Computed values

## CuNiZr2 [P21/m]
vdW-DF3-opt2 results
average DOS within approximately ±0.2 eV of the Fermi level: 0.864 states/eV per atom

## B2 AlCo, B_{Al} center, x_B = 6.25%
r2SCAN results
lattice parameter along the a axis: 2.803 Å
average distance from the impurity site to the 8 nearest atoms: 2.330 Å
relative variation of the volume per atom: -2.129 %

## Zr5S4 [I4/m]
SOGGA11 results
average DOS within approximately ±0.4 eV of the Fermi level: 0.673 states/eV per atom

## MgCd4Zn3S8 [Cm], neutral S vacancy (site 5 of 8), 32-atom cell, from the pure elements
LDA results
remark: doubtful: it includes the strain energy of another functional's geometry
E_f: 3.5 eV